* rock-salt LiCl [Fm3̄m]: DFT-PBEsol calculated VBM–CBM gap 6.4 eV [measured: band gap = 9.4 eV (NaCl structure)]
* NaNGeO [R3m]: HSE06@PBE calculated VBM–CBM gap 1.5 eV
* VWC₂ [P6̄m2]: RPBE calculated VBM–CBM gap 0.0 eV
* MoNbGe₄ [P4/mmm]: DFT (r2SCAN) calculated VBM–CBM gap 0.0 eV
* zinc-blende GaAs [F4̄3m]: DFT-PBEsol calculated VBM–CBM gap 0.4 eV [measured: band gap = 1.42 eV (zincblende, 298 K)]
* Bi₃Mg₆Sb [Cm]: DFT-PBE calculated VBM–CBM gap 0.0 eV
* CsI [Fm-3m]: hybrid DFT (HSE06) calculated VBM–CBM gap 4.9 eV [measured: CsI (Pm-3m): band gap = 6.2 eV]
* zinc-blende AlAs [F4̄3m]: GW (G0W0 from PBE) calculated VBM–CBM gap 2.0 eV [measured: band gap = 2.16 eV (approximate)]
* GaBAs₂ [P4̄m2], biaxially strained by +2.4% in the (001) plane, cell otherwise fixed: hybrid DFT (HSE06) calculated VBM–CBM gap 1.3 eV
* BN [F4̄3m]: r2SCAN+rVV10 calculated VBM–CBM gap 4.9 eV [measured: band gap = 6.36 eV (cubic)]
* VCu₃Se₄ [I4̄3m]: rSCAN calculated VBM–CBM gap 0.0 eV
* MgKP [P4/nmm]: DFT-PBE calculated VBM–CBM gap 1.7 eV
* Cd4SeTe3 [P-4m2], on the lattice of Hg4SeTe3: mBJ calculated VBM–CBM gap 1.7 eV
* Cs₂SiF₆ [Fm3̄m]: DFT (LDA) calculated VBM–CBM gap 7.4 eV
* AlIn₂As₃ [P3m1]: DFT (LDA) calculated VBM–CBM gap 0.2 eV
* TiSiC2 [P-4m2]: B3LYP calculated VBM–CBM gap 2.0 eV
* SiC [P63/mmc]: rSCAN calculated VBM–CBM gap 0.0 eV [measured: SiC (6H, P63mc): band gap = 3.02 eV (298 K)]
* Na3As-type Li₃P, ε_biax = -2% in the (0001) plane: PBE0 calculated VBM–CBM gap 1.8 eV
* strontiofluorite (SrF₂): GW (G0W0 from PBE) calculated VBM–CBM gap 10.2 eV
* sphalerite ZnSe, -1.6% strain applied along the [001] axis: hybrid DFT (HSE06) calculated VBM–CBM gap 2.5 eV [measured: unstrained ZnSe (zincblende, F-43m): band gap = 2.67 eV]
* hexagonal Na₃Sb [P6₃/mmc]: WC calculated VBM–CBM gap 0.4 eV [measured: band gap = 1.1 eV (α)]
* wurtzite HgTe: hybrid DFT (HSE06) calculated VBM–CBM gap 0.0 eV [measured: HgTe (phase not stated): band gap = 0.0 eV (zero-gap material)]
* CdAs₂ [I4₁22], biaxially strained by -2.4% in the (001) plane, cell otherwise fixed: B3LYP calculated VBM–CBM gap 1.3 eV [measured: unstrained CdAs2 (tetragonal, I4122): band gap = 1.0 eV]
* AlB2-type ScB₂ [P6/mmm], under 1.5 GPa: DFT (r2SCAN) calculated VBM–CBM gap 0.0 eV [measured: ScB2 (P6/mmm) at ambient pressure: band gap = 0 eV (a metal, no gap)]